Calculated properties

Calculations on a free pair of neutral bromine and lead atoms (in the lowest electronic state located) with scalar-relativistic r²SCAN yield a highest occupied one-electron energy level at an internuclear separation of 0.35 Å of -4.49 eV, a highest occupied one-electron energy level at an internuclear separation of 0.4 Å of -2.98 eV, a highest occupied one-electron energy level at an internuclear separation of 0.45 Å of -3.00 eV, a highest occupied one-electron energy level at an internuclear separation of 0.5 Å of -2.97 eV, a highest occupied one-electron energy level at an internuclear separation of 0.6 Å of -3.28 eV and a highest occupied one-electron energy level at an internuclear separation of 0.7 Å of -2.77 eV.

Calculations on the bcc Mo(110) / Si-terminated fluorite NiSi2(111) junction (bottom layer named first, 15:8 surface-cell coincidence, residual strain ≤ 1.7%, close-packed rows at 5° to those of the preceding crystal) with PBEsol + Landauer transport (remark: the same calculation in r2SCAN missed its lab check on sharp joins of pure metals; an idealized interface) yield an ASR (area-specific resistance) of 1.92 fΩ m², a 1 − T̄ for electrons incident from the lower Mo (T̄ = mean transmission probability) of 74.3 %, a R̄ for electrons incident from the upper NiSi₂ of 46.5 % and an areal Landauer conductance of 0.3145 ×10¹⁵ S/m².

With transition-state theory on optB88-vdW//r²SCAN+rVV10, we obtain for H2O adsorbed on a full inhibitor layer of butylphosphonic acid (bound by BuPO3H2 + OH* → PC4H10O3* + H2O; 3.4 per nm²) on amorphous TiO2 with 4.1 OH per nm² (1.46 nm² cell, gas at 10 Pa) (remark: r2SCAN+rVV10 missed its lab check on layers' densities and losses; one patch of a glass that a learned potential made) a log10 of the equilibrium fractional coverage by the intact molecule at 250 °C, ignoring reactions of -5.4.

Calculations on the reactant-complex minimum on the gas-phase potential energy surface for MoOF₄ + B(OH)(OSiH₃)₂ → Mo(OB(OSiH₃)₂)(OH)F₄ (singlet; second reactant: a molecular model of boron's hydroxyl; surface modeled: silica) with PW6B95-D3(BJ)//ωB97X-D3(BJ) (remark: not checked against measurements) yield an enthalpy relative to the separated reactants at 298 K of -57.8 kJ mol⁻¹.

With ωB97M-V/SMD//B3LYP-D4, we obtain for H₃O⁺-mediated Ge–O bond hydrolysis in GeH₂(SiH₃)–OH (SiGe cluster model) in aqueous solution (associative pathway, 3 additional explicit waters, etchant concentration 1 mol/L) (remark: this method missed its lab check) a gas-phase ΔE_el part of the activation Gibbs energy at 25 °C of -64.6 kJ mol⁻¹, a continuum solvation contribution to the Gibbs energy of activation at 25 °C of 38.6 kJ mol⁻¹, a zero-point vibrational energy (ZPVE) contribution to the Gibbs energy of activation at 25 °C of 3.8 kJ mol⁻¹, a thermal enthalpy component of the free energy barrier at 25 °C of -2.6 kJ mol⁻¹ and an entropic barrier −TΔS‡ at 25 °C of 57.1 kJ mol⁻¹.

Calculations on the reaction Mo(MeCp)(CO)2(NO) → C8H6MoNO3* + H* (by C-H scission; Mo(MeCp)(CO)2(NO) = dicarbonyl(methylcyclopentadienyl)(nitrosyl)molybdenum) on Cu₂O(100) surface bearing 5.6 bridging OH groups per nm², representing the native oxide of copper (surface cell area 1.43 nm²) with optB88-vdW//r²SCAN+rVV10 (remark: not checked against measurements) yield a reaction energy from the separated reactants to the adsorbed products, with the surface annealed of -0.11 eV.

With r2SCAN, we obtain for an O atom (bonded to 1 In, 1 Ga and 1 Zn; 2.54 Å from the defect) at an O vacancy (charge 0; the missing O was bonded to 1 Ga and 2 Zn; nearest metals Zn at 1.6 Å, Ga at 1.7 Å, Zn at 1.8 Å, Zn at 2.7 Å and Zn at 3.3 Å) in amorphous InGaZnO₄ (a-InGaZnO₄) (remark: such values missed their lab check; a learned potential made the glass) a ¹⁷O quadrupole coupling C_Q (eQV_zz/h) of 4.33 MHz and a quadrupolar asymmetry parameter η_Q of 0.66.

Calculations on the gas-phase dissociative electron attachment e⁻ + SiMe2(OSiMe3) → SiMe(OSiMe3)⁻ + CH3 with ωB97M-V//ωB97X-D3(BJ) (remark: not checked against measurements) yield a thermochemical threshold E_th(0 K) of 2.09 eV.